Calculated properties

Q: What does r2SCAN give for intermetallic CaAu$_{3}$In$_{3}$ (space group #59)?
A: The ρ × λ (worst axis) is 24.2 ×10⁻¹⁶ Ω m².

Q: What does r2SCAN give for CoSbSe (space group #10)?
A: The total spin magnetic moment with spin-orbit coupling is 0.23 μB per formula unit.

Task: estimate the HSE06 result for MgGa$_{2}$SnAs$_{4}$ (magnesium gallium tin arsenide) (space group #121).
Answer: calculated bandgap 1.2 eV

Q: What does r2SCAN give for Mg3V2O8 (space group R-3m)?
A: The m$_{e}$* is 7.90 m_e.

Task: estimate the r2SCAN result for intermetallic Ca$_{3}$Au$_{4}$Zn$_{2}$ (space group #12).
Answer: elastic tensor component C$_{11}$ 81.1 GPa, elastic tensor component C$_{12}$ 68.4 GPa, elastic tensor component C$_{13}$ 44.1 GPa, elastic tensor component C$_{22}$ 114 GPa, elastic tensor component C$_{23}$ 58.2 GPa and elastic tensor component C$_{33}$ 90.4 GPa

Task: estimate the r2SCAN result for Mg$_{3}$Ni$_{2}$Si$_{4}$ (magnesium nickel silicide) (space group #12).
Answer: elastic tensor component C$_{46}$ -13.1 GPa

Q: What does r2SCAN give for BaCuMg$_{2}$S$_{4}$ (barium copper magnesium sulfide) (space group #63)?
A: The ħω_p (intraband, unscreened) is 1.75 eV, the minimum unscreened ħω_p over polarizations is 0.82 eV, the energy of the lowest plasmon mode is 14.32 eV, the solar absorptance α$_{s}$ (opaque) is 79 %, the daylight transmittance of a 10 nm film is 89 % and the width of the hyperbolic region is 0.06 eV.

Q: What does r2SCAN give for MnIrZn2 (space group Fm-3m)?
A: The average atomic basin volume of manganese from Bader analysis is 11.2 Å³, the average atomic basin volume of iridium from Bader analysis is 20.7 Å³ and the average atomic basin volume of zinc from Bader analysis is 11.4 Å³.